First-principles data

HfZr2TiO8 in Fmm2, Cl substituting for O (4-fold site), 1 in 16 by r²SCAN → energy of substitution 4.2 eV
Zr3Cu4Si2 in P31m, In(Si) defect, 1/6 substitution by GGA-PBEsol (remark: doubtful: it includes the strain energy of another functional's geometry) → energy of substitution 2.0 eV
Ca3PI3 in I4132, Te(I) defect, 1/12 substitution by MACE-MPA-0 (machine-learned potential) → energy of substitution 1.0 eV
Si4C3Ge in Pmm2, Al substituting for Si (next to 2 C), 1 in 16 by r²SCAN → energy of substitution -1.4 eV
WMoS2Te2 in P3m1, W-site vanadium, 1/4 substitution by rev-vdW-DF2 → energy of substitution -0.7 eV
beta-Si3N4 in P63/m, Sb substituting for Si, 1 in 12 by SevenNet-l3i5+D3(BJ) (machine-learned potential) → energy of substitution 5.7 eV
wurtzite BN, C(N) defect, 1/18 substitution by r2SCAN+D4 (remark: doubtful: it includes the strain energy of another functional's geometry) → energy of substitution 4.8 eV
MoWO6 in P4mm, Ta substituting for W, 1 in 4 by GGA-PBE (remark: doubtful: it includes the strain energy of another functional's geometry) → energy of substitution -0.6 eV
NiCoO2 in R-3m, Bi(Co) defect, 1/7 substitution by DFT-LDA (remark: doubtful: it includes the strain energy of another functional's geometry) → energy of substitution 3.5 eV
Pt2Si in I4/mmm, Ga(Si) defect, 1/8 substitution by MACE-MPA-0 (machine-learned potential) (remark: doubtful) → energy of substitution 0.5 eV
Sn2GeSiO8 in P2, Sb(Ge) defect, 1/4 substitution by AM05 (remark: doubtful: it includes the strain energy of another functional's geometry) → energy of substitution 2.0 eV
Sc5AlN6 in P2/m, O(N) defect (site 3 of 4), 1/12 substitution by GGA-PBE (remark: doubtful: it includes the strain energy of another functional's geometry) → energy of substitution -3.0 eV
In6TeSe3S2, I(S) defect in a sheet, 1/6 substitution by PBE+D4 (remark: doubtful: it includes the strain energy of another functional's geometry) → energy of substitution 1.0 eV
tetragonal BaO2, Ca(Ba) defect, 1/8 substitution by vdW-DF2 (remark: doubtful: it includes the strain energy of another functional's geometry) → energy of substitution 0.0 eV
Se in P3121, Si(Se) defect, 1/27 substitution by PBEsol+D3(BJ) (remark: doubtful: it includes the strain energy of another functional's geometry) → energy of substitution 0.1 eV
rock-salt SnTe, Cu(Sn) defect, 1/16 substitution by GGA-PBE (remark: doubtful: the cells may differ in a second way, such as a distortion that only some of them made, so their differences needn't come from the stated change) → energy of substitution 0.5 eV